Simulation summary

1. γ-AlTi: PBE bulk modulus 114 GPa [experimental value: AlTi (γ, P4/mmm): bulk modulus 111 GPa]
2. CaNi5 (space group P6/mmm): CHGNet 0.3.0 (machine-learned potential) bulk modulus 134 GPa
3. ordered W0.5Mo0.5S0.75Te1.25 (space group Pm): PET-MAD-S 1.6+D3(BJ) (machine-learned potential) bulk modulus 35 GPa
4. Ge2Pd6Si (space group P-6): PET-OMat-S (machine-learned potential) bulk modulus 150 GPa
5. Pb3S2Se (space group P-3m1): PBEsol bulk modulus 58 GPa
6. ordered HgS0.5Te0.5 (space group R3m), on the lattice of Cd2STe: PBEsol bulk modulus 53 GPa
7. Co3Fe2Ni2Pt7 (space group P4mm): EAM (force field) bulk modulus 222 GPa
8. L12 AuFe3: LDA bulk modulus 169 GPa
9. Al2BiLuO6 (space group Fm-3m): PBEsol bulk modulus 213 GPa
10. Hg3SSe2 (space group I-4m2), on the lattice of Cd3SSe2: PBE bulk modulus 53 GPa
11. B2 InPd: MACE-MPA-0 (machine-learned potential) bulk modulus 105 GPa
12. sylvite (ClK): PBE bulk modulus 16 GPa [experimental value: bulk modulus 18.1 GPa]
13. Co5Fe3 (space group Amm2): SevenNet-l3i5 (machine-learned potential) bulk modulus 185 GPa
14. ordered AlP0.5As0.5 (space group R3m): PBEsol bulk modulus 79 GPa
15. CrO6W (space group P4/mmm): PET-OMat-S (machine-learned potential) bulk modulus 141 GPa
16. AgAl2PtRu2 (space group P4mm): SevenNet-0 (machine-learned potential) (remark: doubtful: it relaxed to a cell whose proportions differ from the given one's by over 8%) bulk modulus 199 GPa